{"formula": "bare Ir(111)", "case": "surface Ir atom (bonded to 9 Ir, and to O of the adsorbate; level with the adsorbate-free surface's top heavy atom) beside intact adsorbed N2O, coverage 0.98 per nm²", "xc": "r2SCAN on r2SCAN+rVV10 geometries", "remark": "at best metastable, as a reacted form is lower", "Ir Bader charge (ground state) [e]": 0.21, "final-state Bader charge of Ir, including the core-hole charge [e]": 0.04}